DFT results

LaCuRhGe2 (I-4m2, #119) by DFT (r2SCAN) → unit-cell parameter a 4.259 Å, c-axis lattice parameter 10.22 Å, theoretical density 8.074 g/cm^3, mean NN distance 2.632 Å, minimum nearest-neighbour distance 2.470 Å
Ba2Sr2Se3Te (I4/mmm, #139) by DFT (r2SCAN) → G_Hill 23.69 GPa, VRH-averaged elastic modulus E 58.94 GPa, second-order elastic constant C11 87.10 GPa, second-order elastic constant C12 12.46 GPa, second-order elastic constant C13 13.46 GPa, second-order elastic constant C33 92.90 GPa
PdNb2S6 (C2/m, #12), Bi_S (site 2 of 3), 1/18 substitution by rev-vdW-DF2 (remark: doubtful: it includes the strain energy of another functional's geometry) → substitution energy 1.96 eV
(11-20)-oriented Sc4PtNi2Au surface (R-3m, #166), 4.6 Å thick film by PET-OMat-S (machine-learned potential) → E_surf 1.06 J m-2